{"formula": "In5RhY", "sg": "P4/mmm", "xc": "r2SCAN meta-GGA", "net magnetic moment μ [μB per atom]": 0.00}
{"formula": "Li5BO4", "sg": "Pmmn", "xc": "r2SCAN+rVV10", "net magnetic moment μ [μB per atom]": 0.00}
{"formula": "Hg3TeI4", "sg": "P1", "xc": "r2SCAN meta-GGA", "net magnetic moment μ [μB per atom]": 0.00}
{"formula": "Li2CuSn", "sg": "F-43m", "xc": "r2SCAN meta-GGA", "net magnetic moment μ [μB per atom]": 0.00}
{"formula": "PtFe6LiN2", "sg": "Immm", "xc": "r2SCAN meta-GGA", "net magnetic moment μ [μB per atom]": 1.68}
{"formula": "AlCs6Sb3", "sg": "P63/m", "xc": "DFT (PBE)", "net magnetic moment μ [μB per atom]": 0.00}
{"formula": "LiMn2SnS6", "sg": "P-31m", "xc": "r2SCAN meta-GGA", "net magnetic moment μ [μB per atom]": 0.70}
{"formula": "MoLaAsH", "sg": "P4/nmm", "xc": "r2SCAN meta-GGA", "net magnetic moment μ [μB per atom]": 0.00}
{"formula": "BaFeCl5", "sg": "C2/c", "xc": "r2SCAN meta-GGA", "net magnetic moment μ [μB per atom]": 0.00}
{"formula": "Co2RbF6", "sg": "F-43m", "xc": "HSE06 hybrid DFT", "net magnetic moment μ [μB per atom]": 0.00}
{"formula": "tetragonal HfO2", "xc": "HSE06 hybrid DFT", "net magnetic moment μ [μB per atom]": 0.00}
{"formula": "CaLiN", "sg": "Pnma", "xc": "r2SCAN meta-GGA", "net magnetic moment μ [μB per atom]": 0.00}